Computed values

DFT (r2SCAN) run on ZnVN₂ (Pna2₁) finished: net magnetic moment = 0.25 μB/atom
DFT (r2SCAN) run on YAuRu2O6 (Cmcm) finished: volume = 12.7 Å³/atom